Compound; Symmetry; System; Functional; Result; lab value
3R-MoSSe; R3m; at 6 GPa; r2SCAN+D3(BJ); mean atomic volume 17 Å^3/atom; -
Ga2S3; No. 109; -; LDA; theoretical bandgap 2.4 eV; Ga2S3 (Cc): band gap = 3.2 eV